DFT results

compound, symmetry, theory, remark, magnetization M [μ_B/atom]
MnTi3O8, P-4m2, HSE06, the magnetic order is undecided, 0.2
Sr4Ga6O14, #160, HSE06, -, 0.0
CuZn3InS5, P1, r2SCAN, -, 0.0
LaSiC6, #59, r2SCAN+D4, -, 0.0
CdAg2SiTeS3, #8, r2SCAN+rVV10, -, 0.0
Al2SrS4, #66, r2SCAN, -, 0.0
Ga2CuRh3, #164, r2SCAN, -, 0.0
Co3O5C, #38, r2SCAN+rVV10, -, 0.0
Fe13O20, #88, r2SCAN+U, -, 0.4
BiPbKTeO6, #4, r2SCANh, -, 0.0
Sc3BiO6, #206, r2SCAN, -, 0.0
Ta2CoIr3, I41md, r2SCAN, -, 0.0
Nb3SbTe3Se2, #8, rev-vdW-DF2, -, 0.0
MgYB5O10, #14, r2SCAN, -, 0.0
Ge17Te2, #166, r2SCAN+rVV10, -, 0.0
Na8Au2Te5Cl30, P-1, r2SCAN+rVV10, -, 0.0
K2BeTiO4, Pca21, r2SCAN+rVV10, -, 0.0
Zn3PtNiSi, #216, r2SCAN, -, 0.0
Mg12Zn2AlMoTe16, I-42m, r2SCAN+rVV10, the magnetic order is undecided, 0.2
ordered BeTe0.25S0.75, #31, HSE06, -, 0.0
KHf2As3O12, #167, r2SCAN, -, 0.0
Ra2CdO3, Imm2, r2SCAN+rVV10, -, 0.0
Ag16HfTa14MoO48, R3, r2SCANh, -, 0.0
Ba3PoS2, P63/mmc, r2SCAN+rVV10, -, 0.0